Simulation summary

Calculations on the lead yttrium oxide PbY2O4 [Fd-3m] with HSE06 hybrid DFT yield a calculated band gap Eg of 4.1 eV.

With HSE06 hybrid DFT, we obtain for C14H11CsO4 [C2/c] a calculated band gap Eg of 4.8 eV.

With HSE06 hybrid DFT, we obtain for TlCaUCl6 [P-31c] a calculated band gap Eg of 3.1 eV.

With r2SCAN meta-GGA, we obtain for the cobalt palladium selenide CoPd2Se4 [C2/m] a calculated band gap Eg of 0.0 eV.